{"formula": "wurtzite MgS", "sg": "P63mc", "case": "started as wurtzite", "xc": "r2SCAN-L", "structural energy difference relative to the P63mc form [meV per atom]": -7.19}